Simulation summary

| compound | case | theory | remark | segregation energy relative to a substitutional site in bulk NiAl (negative = favorable segregation) [eV] |
|---|---|---|---|---|
| tungsten atom replacing aluminum at the Σ3 [11̄0](112) symmetric tilt grain boundary in NiAl of CsCl type | on an Al site at a distance of 1.3 Å from the grain boundary plane, 1 solute atom per 0.80 nm² of boundary | DFT (r2SCAN) | not checked against measurements | -0.15 |